Computed values

According to rSCAN, monoclinic Al1 Ga1 S1 Se2 (Cm, no. 8) (ordering with Cm symmetry, 57% of pairs unlike) (remark: doubtful: it includes the strain energy of another functional's geometry) has an energy relative to the Cc ordering of -1.004 meV atom⁻¹.